PBEsol ΔSCF on r2SCAN+rVV10 geometries run on surface-hydroxylated m-HfO2(001) (7.6 OH_br/nm²), surface Hf atom (bonded to 6 O, and to Cl of the adsorbate; 1.2 Å below the adsorbate-free surface's top heavy atom) beside intact adsorbed Cl2, coverage = 0.95/nm2 (remark: its lab check passed, but had no case like this; less sure for a transition metal in a compound) finished: Hf 4f7/2 binding energy shift relative to the substrate peak = 0.06 eV
PBEsol ΔSCF on r2SCAN+rVV10 geometries run on fluorinated α-Al2O3(1-102), with 8.2 terminal F and 8.2 bridging F per nm², Hf atom (in Cl3Hf; bonded to 3 Cl, and to 2 F of the surface) of reacted HfCl4 (split into Cl3Hf (on F) and Cl (on Al)), coverage 0.82 per nm² (remark: not checked against measurements; the surface is metastable, as it has a lower form; other products may be lower; less sure for a transition metal in a compound) finished: Hf 4f7/2 binding energy shift relative to Hf bonded to 4 Cl in gas-phase HfCl4 = 1.87 eV